DFT results

amorphous HfO$_{2}$ with a surface OH density of 6.7 nm⁻², C atom (bonded to 3 H and Ga; one of 3 alike) of intact adsorbed GaMe3, coverage 0.84 per nm² / r2SCAN on r2SCAN+rVV10 geometries (remark: one small patch, and a learned potential made the glass) / ground-state q$_{Bader}$(C) -0.34 e / final-state Bader charge of C, including the core-hole charge -1.19 e / ΔN$_{Bader}$ of the adsorbate (core-hole state minus ground state, overestimates charge transfer) 0.09 / initial-state ΔBE(C 1s) range across like atoms (max − min) 0.15 eV
Ir(111), with a quarter layer of O in fcc hollows (2×2), C atom (bonded to 3 H and N; C-N 1.35 Å; one of 2 alike) of intact adsorbed ZrCp(NMe2)3, coverage 0.98 per nm² / r2SCAN on r2SCAN+rVV10 geometries / ground-state q$_{Bader}$(C) 0.50 e / final-state Bader charge of C, including the core-hole charge -0.66 e / ΔN$_{Bader}$ of the adsorbate (core-hole state minus ground state, overestimates charge transfer) 0.71 / initial-state ΔBE(C 1s) range across like atoms (max − min) 0.05 eV
α-cristobalite SiO2(101) with 4.9 F per nm², C atom (bonded to H, N and C; one of 2 alike) of intact adsorbed pyridine, coverage 0.61 per nm² / r2SCAN on r2SCAN+rVV10 geometries / ground-state q$_{Bader}$(C) 0.43 e / final-state Bader charge of C, including the core-hole charge -0.70 e / ΔN$_{Bader}$ of the adsorbate (core-hole state minus ground state, overestimates charge transfer) 0.09
pristine (010) facet of Pnma NiSi (smallest lattice constant b), C atom (bonded to H, C and S, and to Ni of the surface) of intact adsorbed thiophene, coverage 0.89 per nm² / r2SCAN on r2SCAN+rVV10 geometries (remark: the thin slab distorts; the surface is metastable, as it has a lower form) / ground-state q$_{Bader}$(C) -0.31 e / final-state Bader charge of C, including the core-hole charge -1.20 e / ΔN$_{Bader}$ of the adsorbate (core-hole state minus ground state, overestimates charge transfer) 0.81
gaseous (benzene)(1,3-cyclohexadiene)ruthenium (Ru(C6H6)(chd)), C atom (bonded to H, 2 C and Ru; C-C 1.42 to 1.43 Å, C-Ru 2.13 Å; one of 2 alike), isolated molecule / r2SCAN on r2SCAN+rVV10 geometries / ground-state q$_{Bader}$(C) -0.19 e / final-state Bader charge of C, including the core-hole charge -1.23 e
clean W(110) surface, C atom (bonded to H and 2 C, and to 2 W of the surface; C-C 1.49 to 1.50 Å, C-surface W 2.23 to 2.48 Å; one of 2 alike) of intact adsorbed RuCp2, coverage 0.88 per nm² / r2SCAN on r2SCAN+rVV10 geometries (remark: partly dissociated, with a bond stretched by over 18%) / ground-state q$_{Bader}$(C) -0.35 e / final-state Bader charge of C, including the core-hole charge -1.20 e / ΔN$_{Bader}$ of the adsorbate (core-hole state minus ground state, overestimates charge transfer) 0.81 / initial-state ΔBE(C 1s) range across like atoms (max − min) 0.24 eV
clean Mo(110) surface, C atom (bonded to 3 H and C; C-C 1.52 Å) of intact adsorbed ZnEt2, coverage 0.89 per nm² / r2SCAN on r2SCAN+rVV10 geometries (remark: at best metastable, as a reacted form is lower) / ground-state q$_{Bader}$(C) -0.04 e / final-state Bader charge of C, including the core-hole charge -1.12 e / ΔN$_{Bader}$ of the adsorbate (core-hole state minus ground state, overestimates charge transfer) 0.55
amorphous InGaZnO$_{4}$ with a surface OH density of 6.9 nm⁻², C atom (bonded to 3 H and N; C-N 1.46 Å) of intact adsorbed ZrCp(NMe2)3, coverage 0.86 per nm² / r2SCAN on r2SCAN+rVV10 geometries (remark: one small patch, and a learned potential made the glass; the surface is metastable, as it has a lower form; at best metastable, as a reacted form is lower) / ground-state q$_{Bader}$(C) 0.34 e / final-state Bader charge of C, including the core-hole charge -0.79 e / ΔN$_{Bader}$ of the adsorbate (core-hole state minus ground state, overestimates charge transfer) 0.10
bare CoSi2(111), ending in a Si-Co-Si trilayer, C atom (bonded to 3 H and N; C-N 1.45 Å; one of 2 alike) of intact adsorbed Ta(NMe2)5, coverage 0.91 per nm² / r2SCAN on r2SCAN+rVV10 geometries (remark: at best metastable, as a reacted form is lower) / ground-state q$_{Bader}$(C) 0.40 e
Ru(0001) with one fcc-bound H atom per top-layer Ru atom, C atom (in C4H10AlO; bonded to H, O and 2 C) of reacted AlMe2(OiPr) (split into C4H10AlO (on Ru) and CH4 (with H from the slab, with no bond to the surface)), coverage 0.99 per nm² / r2SCAN on r2SCAN+rVV10 geometries (remark: other products may be lower) / ground-state q$_{Bader}$(C) 0.55 e / final-state Bader charge of C, including the core-hole charge -0.55 e / ΔN$_{Bader}$ of the adsorbate (core-hole state minus ground state, overestimates charge transfer) 0.40
pristine RuAl(110), C atom (bonded to 3 H and S) of intact adsorbed MeSH, coverage 1.00 per nm² / r2SCAN on r2SCAN+rVV10 geometries (remark: at best metastable, as a reacted form is lower) / ground-state q$_{Bader}$(C) -0.10 e / final-state Bader charge of C, including the core-hole charge -1.11 e / ΔN$_{Bader}$ of the adsorbate (core-hole state minus ground state, overestimates charge transfer) 0.70
4H-SiC, C$_\text{i}$–O$_\text{i}$ center, 4H polytype, charge 0, on the C site with 4 Si at 1.88 to 1.90 Å / r²SCAN / net Bader charge of one carbon atom located 3.3 Å from the centre of the defect -2.72 e / net Bader charge of one carbon atom located 3.4 Å from the centre of the defect -2.72 e / net Bader charge of one silicon atom located 3.4 Å from the centre of the defect 2.76 e / net Bader charge of one carbon atom located 3.7 Å from the centre of the defect -2.75 e / net Bader charge of one carbon atom located 4.9 Å from the centre of the defect -2.73 e